Calculated properties

O guest atom in an interstitial hole of the asymmetric 22° (10 -9 -1 7)/(5 -11 6 7) grain boundary of A3 (hcp) Ru, ML-potential energy ranking 11 of 136 (1 = lowest energy), solute loading 0.84 atoms per nm² / RPBE (remark: not checked against measurements; the solute changed the boundary's structure) / impurity segregation energy from the most stable site in the ruthenium bulk (negative if the impurity is bound): -2.00 eV